Calculated properties

Task: estimate the r2SCAN with HSE06 band edges result for V<sub>O</sub> in Ca<sub>2</sub>Mg(PO<sub>4</sub>)<sub>2</sub>·2H<sub>2</sub>O (P-1) (site 2i at 0.07 0.95 0.28) (remark: further charges may be stable).
Answer: charge-state transition level (2+/0) referenced to the VBM 2.69 eV and charge-state transition level (2+/0) under the CBM 4.78 eV

Q: What does DD-RSH-CAM give for V<sub>Te</sub> in wurtzite CdTe (P6<sub>3</sub>mc)?
A: The charge-state transition level (2+/0) referenced to the VBM is 1.11 eV and the charge-state transition level (2+/0) under the CBM is 0.91 eV.

Task: estimate the HSE06 result for C<sub>As</sub> in CdIn<sub>2</sub>GeAs<sub>4</sub> (I-42m).
Answer: charge-state transition level (0/-) referenced to the VBM 0.02 eV and charge-state transition level (0/-) under the CBM 0.45 eV

Q: What does PBE0 give for Mg on Al's site next to interstitial Cu in alpha-Al2O3 (R-3c) (remark: the host may rearrange around Mg_Al–Cu_i(-2); Mg_Al–Cu_i can rearrange into a lower defect)?
A: The charge-state transition level (0/2-) referenced to the VBM is 7.99 eV.